Calculated properties

* interstitially incorporated O₂ molecule in amorphous gallium-zinc oxide (Ga:Zn molar ratio of 1:2), next to a void, where at charge 0 it settles as molecular O₂ in the triplet state, both O atoms lacking bonds to metal cations: r2SCAN (remark: a learned potential made the glass; not checked against measurements, and a related check on crystals missed; one site in one model; includes a lasting rearrangement of the glass) (−2/0) thermodynamic transition level below the conduction band edge 0.42 eV, (−2/−1) thermodynamic transition level below the conduction band edge 0.50 eV
* oxygen vacancy in amorphous In–Ga–Zn–O (In:Ga:Zn = 2:1:3), 162-atom supercell, sample 5: r2SCAN (remark: a learned potential made the glass; not checked against measurements; the RPA puts such levels lower in energy) +2/0 transition level depth below the conduction band edge, from the global-minimum site of each charge state -0.50 eV
* N on O's site in amorphous InGaZnO4 of low density (5.24 g/cm³), at an O site originally bonded to Ga at 1.83 Å, Zn at 1.98 Å, In at 2.05 Å: HSE06 (relaxed in HSE06) (remark: a learned potential made the glass; not checked against measurements, and a related check on crystals missed; one site in one model) (0/+1) thermodynamic transition level below the conduction band edge 1.95 eV, (−1/0) thermodynamic transition level below the conduction band edge 0.99 eV, (−1/+1) thermodynamic transition level above the valence band edge 1.03 eV, (0/+1) thermodynamic transition level above the valence band edge 0.54 eV, (−1/0) thermodynamic transition level above the valence band edge 1.51 eV
* interstitial H in amorphous In-Ga oxide (In:Ga = 1:5), 180-atom sample no. 7: HSE06 (relaxed in HSE06) (remark: a learned potential made the glass; not checked against measurements; the RPA puts such levels lower in energy) E_CBM − ε(+1/-1) for the lowest-energy site at each q (hydride only at q = -1) -0.46 eV, +1/-1 transition level depth below the conduction band edge, from the global-minimum site of each charge state -0.34 eV
* oxygen vacancy in amorphous In–Ga–Zn–O (In:Ga:Zn = 1:3:6), 154-atom supercell, sample 7: HSE06 (relaxed in HSE06) (remark: a learned potential made the glass; not checked against measurements; the RPA puts such levels lower in energy) +2/0 transition level depth below the conduction band edge, from the global-minimum site of each charge state 0.22 eV
* N on O's site in amorphous In-Ga-Zn oxide (In:Ga:Zn = 1:2:1), at an O site originally bonded to Ga at 1.95 Å, Ga at 1.98 Å, Zn at 2.03 Å, In at 2.16 Å: DD-PBE0 (remark: a learned potential made the glass; not checked against measurements, and a related check on crystals missed; a single hole may be bound too weakly; one site in one model) (0/+1) thermodynamic transition level below the conduction band edge 0.93 eV, (−1/0) thermodynamic transition level below the conduction band edge 1.97 eV, (0/+1) thermodynamic transition level above the valence band edge 2.95 eV, (−1/0) thermodynamic transition level above the valence band edge 1.91 eV
* O interstitial in amorphous In-Zn-O (In:Zn = 1:3), at a site where it rests at charge 0 as a peroxide ion, with O bonded to Zn at 2.08 Å, In at 2.27 Å, and O bonded to Zn at 2.02 Å, Zn at 2.02 Å, Zn at 2.05 Å: HSE06 (relaxed in HSE06) (remark: a learned potential made the glass; not checked against measurements, and a related check on crystals missed; the RPA puts such levels lower in energy; one site in one model; includes a lasting rearrangement of the glass) (−2/0) thermodynamic transition level below the conduction band edge 0.65 eV
* N on O's site in amorphous In2O3, mean over sites: r2SCAN (remark: a learned potential made the glass; not checked against measurements, and a related check on crystals missed; the RPA puts such levels lower in energy) (−1/+1) thermodynamic transition level below the conduction band edge 0.15 eV
* +2 charge state of the peroxide created when holes self-trap in amorphous 5:1:3 In-Ga-Zn oxide, on atoms within a few Å of an O site at the VBM, initially bonded to Zn (2.00 Å), In (2.09 Å) and In (2.14 Å): HSE06 (remark: a learned potential made the glass; not checked against measurements, and a related check on crystals missed; one site in one model) (0/+2) thermodynamic transition level below the conduction band edge 1.22 eV, (0/+2) thermodynamic transition level above the valence band edge 0.99 eV
* H interstitial defect in amorphous Ga₂O₃, 180-atom supercell, sample 6: DD-PBE0 (remark: a learned potential made the glass; not checked against measurements) E_CBM − ε(+1/-1) for the lowest-energy site at each q (hydride only at q = -1) 0.11 eV, +1/-1 transition level depth below the conduction band edge, from the global-minimum site of each charge state 0.34 eV
* N on O's site in amorphous In-Ga-Zn oxide (In:Ga:Zn = 1:3:2), at an O site originally bonded to Ga at 1.87 Å, In at 2.07 Å, In at 2.07 Å: DD-PBE0 (remark: a learned potential made the glass; not checked against measurements, and a related check on crystals missed; a single hole may be bound too weakly; one site in one model) (0/+1) thermodynamic transition level below the conduction band edge 2.52 eV, (−1/0) thermodynamic transition level below the conduction band edge 1.03 eV, (0/+1) thermodynamic transition level above the valence band edge 1.46 eV, (−1/0) thermodynamic transition level above the valence band edge 2.95 eV
* interstitial O in amorphous In-Ga-Zn oxide (In:Ga:Zn = 1:1:2), at a site where it rests at charge 0 as a peroxide ion, with O bonded to Ga at 1.93 Å, In at 2.19 Å, and O bonded to In at 2.07 Å, Zn at 2.20 Å: HISS (remark: a learned potential made the glass; not checked against measurements, and a related check on crystals missed; a single hole may be bound too weakly; one site in one model) (−1/0) thermodynamic transition level below the conduction band edge 1.16 eV, (−2/−1) thermodynamic transition level below the conduction band edge 1.57 eV, (−1/0) thermodynamic transition level above the valence band edge 2.27 eV, (−2/−1) thermodynamic transition level above the valence band edge 1.85 eV
* H interstitial in amorphous In-Ga-O (In:Ga = 2:1), averaged over samples: HSE06 (relaxed in HSE06) (remark: a learned potential made the glass; not checked against measurements; the RPA puts such levels lower in energy; some of its traps are shallow in r2SCAN, and may ionise in a larger cell) +1/-1 transition level depth below the conduction band edge, from the global-minimum site of each charge state -0.77 eV
* h-BN (monolayer, free-standing), defect: Ag_B: dielectric-dependent range-separated hybrid r²SCAN (remark: the conduction band edge is a weakly bound state; such values missed their lab check) (0/+1) thermodynamic transition level below the conduction band edge 6.82 eV, (−1/0) thermodynamic transition level below the conduction band edge 3.22 eV, (−2/−1) thermodynamic transition level below the conduction band edge 0.78 eV
* H interstitial in amorphous Ga-Zn-O (Ga:Zn = 5:1), 174-atom supercell, sample 8: HSE06 (relaxed in HSE06) (remark: a learned potential made the glass; not checked against measurements; the RPA puts such levels lower in energy) E_CBM − ε(+1/-1) for the lowest-energy site at each q (hydride only at q = -1) -0.23 eV, +1/-1 transition level depth below the conduction band edge, from the global-minimum site of each charge state -0.14 eV
* substitutional chlorine impurity (Cl_O) in amorphous In-Ga-Zn-O of composition In:Ga:Zn = 2:2:1, on a threefold-coordinated O site with Ga (1.82, 1.86 Å) and Zn (1.95 Å) neighbors in the pristine host: HSE06 (remark: a learned potential made the glass; not checked against measurements; one site in one model; includes a lasting rearrangement of the glass) (−1/+1) thermodynamic transition level below the conduction band edge -0.52 eV
* substitutional chlorine impurity (Cl_O) in an amorphous oxide of In and Ga in the atomic ratio 1:2, at an O site originally bonded to Ga at 1.79 Å, Ga at 1.83 Å: DD-PBE0 (remark: a learned potential made the glass; not checked against measurements; one site in one model) (−1/+1) thermodynamic transition level below the conduction band edge 0.27 eV
* self-trapped holes (a peroxide at charge +2) in amorphous In-Ga-Zn oxide (In:Ga:Zn = 1:4:1), on atoms within a few Å of an O site at the top of the valence band, originally bonded to Ga at 1.82 Å, Ga at 1.91 Å, In at 2.10 Å: HISS (remark: a learned potential made the glass; not checked against measurements, and a related check on crystals missed; one site in one model; includes a lasting rearrangement of the glass) (0/+2) thermodynamic transition level below the conduction band edge 2.35 eV, (0/+2) thermodynamic transition level above the valence band edge 1.64 eV
* interstitially incorporated O₂ molecule in amorphous gallium-zinc oxide (Ga:Zn molar ratio of 1:5), cavity-adjacent position occupied in the 0 charge state by spin-triplet O₂, with a 2.47 Å Zn–O bond and the second O uncoordinated by metal: r2SCAN (remark: a learned potential made the glass; not checked against measurements, and a related check on crystals missed; one site in one model; includes a lasting rearrangement of the glass) (−2/0) thermodynamic transition level below the conduction band edge 0.66 eV, (−2/−1) thermodynamic transition level below the conduction band edge 0.80 eV
* interstitially incorporated O₂ molecule in amorphous indium-zinc oxide (In:Zn molar ratio of 1:2), at a site beside a void where it rests at charge 0 as a triplet O2 molecule, with O bonded to In at 2.52 Å, In at 2.55 Å, and O bonded to Zn at 2.49 Å: DD-PBE0 (remark: a learned potential made the glass; not checked against measurements, and a related check on crystals missed; one site in one model; includes a lasting rearrangement of the glass) (−2/0) thermodynamic transition level below the conduction band edge 1.05 eV, (−2/−1) thermodynamic transition level below the conduction band edge 1.01 eV
* missing oxygen atom in amorphous In-Zn oxide with an In-to-Zn atomic ratio of 5:1, 174-atom supercell, sample 4: HISS (remark: a learned potential made the glass; not checked against measurements) +2/0 transition level depth below the conduction band edge, from the global-minimum site of each charge state -0.37 eV
* substitutional chlorine impurity (Cl_O) in amorphous In-Ga-Zn-O of composition In:Ga:Zn = 1:1:4, at an O site with original Zn–O bond lengths of 1.94, 1.99, 2.01 and 2.02 Å: HSE06 (remark: a learned potential made the glass; not checked against measurements; one site in one model; may include the glass's own relaxation) (−1/+1) thermodynamic transition level below the conduction band edge -0.88 eV
* substitutional chlorine impurity (Cl_O) in amorphous In-Ga-Zn-O of composition In:Ga:Zn = 5:1:6, first shell of the O site before the defect is introduced: Ga at 1.82 Å, In at 2.13 and 2.19 Å: r2SCAN (remark: a learned potential made the glass; not checked against measurements; one site in one model; in a larger cell the conduction band may take its electrons) (−1/+1) thermodynamic transition level below the conduction band edge -1.68 eV
* F on O's site in amorphous In-Ga-Zn oxide (In:Ga:Zn = 3:1:1), at an O site originally bonded to Zn at 2.00 Å, Zn at 2.06 Å, In at 2.12 Å, In at 2.21 Å: HISS (remark: a learned potential made the glass; not checked against measurements; one site in one model; in a larger cell the conduction band may take its electrons) (−1/+1) thermodynamic transition level below the conduction band edge -0.77 eV
* substitutional fluorine impurity (F_O) in an amorphous oxide of Ga and Zn in the atomic ratio 1:1, on a threefold-coordinated O site with Ga (1.84, 1.86 Å) and Zn (1.94 Å) neighbors in the pristine host: HSE06 (remark: a learned potential made the glass; not checked against measurements; one site in one model) (−1/+1) thermodynamic transition level below the conduction band edge -0.36 eV
* substitutional nitrogen impurity (N_O) in an amorphous oxide of In and Ga in the atomic ratio 1:1, fourfold oxygen site, bonds of 1.89, 1.92 and 2.20 Å to Ga and 2.16 Å to In before defect formation: HSE06 (relaxed in HSE06) (remark: a learned potential made the glass; not checked against measurements, and a related check on crystals missed; one site in one model) (−1/0) thermodynamic transition level below the conduction band edge 1.16 eV, (−1/0) thermodynamic transition level above the valence band edge 1.67 eV
* self-trapped holes (a peroxide at charge +2) in amorphous In-Ga-Zn oxide (In:Ga:Zn = 2:1:1), on atoms within a few Å of an O site at the top of the valence band, originally bonded to Zn at 1.98 Å, In at 2.15 Å, In at 2.17 Å, In at 2.32 Å: HSE06 (remark: a learned potential made the glass; not checked against measurements, and a related check on crystals missed; one site in one model) (0/+2) thermodynamic transition level below the conduction band edge 1.12 eV, (0/+2) thermodynamic transition level above the valence band edge 1.00 eV
* O interstitial in amorphous In-Zn-O (In:Zn = 2:1), at a site where it rests at charge 0 as a peroxide ion, with O bonded to Zn at 2.02 Å, In at 2.31 Å, and O bonded to In at 2.12 Å, Zn at 2.15 Å, Zn at 2.16 Å: r2SCAN (remark: a learned potential made the glass; not checked against measurements, and a related check on crystals missed; the RPA puts such levels lower in energy; one site in one model) (−2/0) thermodynamic transition level below the conduction band edge 0.36 eV
* interstitial O₂ in a-InGaZnO with In:Ga:Zn = 3:1:2, next to a void, where at charge 0 it settles as molecular O₂ in the triplet state, both O atoms lacking bonds to metal cations: HISS (remark: a learned potential made the glass; not checked against measurements, and a related check on crystals missed; one site in one model) (−2/0) thermodynamic transition level below the conduction band edge 0.42 eV, (−1/0) thermodynamic transition level below the conduction band edge 0.68 eV, (−2/−1) thermodynamic transition level below the conduction band edge 0.15 eV
* oxygen interstitial (O_i) in a-In-Ga-Zn-O with In:Ga:Zn = 4:1:1, site that at defect charge 0 hosts a peroxo group, with three O–In bonds of 2.22, 2.30 and 2.30 Å from one O and two of 2.16 and 2.17 Å from the other: HSE06 (remark: a learned potential made the glass; not checked against measurements, and a related check on crystals missed; the RPA puts such levels lower in energy; one site in one model; includes a lasting rearrangement of the glass) (−2/0) thermodynamic transition level below the conduction band edge 0.57 eV
* O interstitial in amorphous In-Ga-O (In:Ga = 3:1), at a site where it rests at charge 0 as a peroxide ion, with O bonded to In at 2.12 Å, In at 2.13 Å, In at 2.63 Å, and O bonded to In at 2.16 Å, In at 2.41 Å, In at 2.54 Å: HSE06 (remark: a learned potential made the glass; not checked against measurements, and a related check on crystals missed; the RPA puts such levels lower in energy; one site in one model) (−2/0) thermodynamic transition level below the conduction band edge 0.51 eV
* substitutional nitrogen impurity (N_O) in amorphous In-Ga-Zn-O of composition In:Ga:Zn = 4:2:3, fourfold O site in the pristine host, with Zn at 2.08 Å and In at 2.11, 2.18 and 2.21 Å: r2SCAN (remark: a learned potential made the glass; not checked against measurements, and a related check on crystals missed; the RPA puts such levels lower in energy; one site in one model) (−1/+1) thermodynamic transition level below the conduction band edge 0.58 eV